orthorhombic Be2CdS2Se (Imm2) (+1.6% [100] uniaxial strain, lateral dimensions fixed) was studied in PBEsol, where its strain energy equals 1.803 meV atom⁻¹ and its uniaxial stress (+ tensile, − compressive) equals 1.988 GPa.